Simulation summary

1. B in an interstitial site of the (112) symmetric tilt grain boundary about [1-10] in C11b MoSi2, one solute per 0.82 nm² of boundary area: RPBE (remark: not checked against measurements) segregation energy from an interstitial site in bulk MoSi2 (negative if bound) (most stable site) -1.68 eV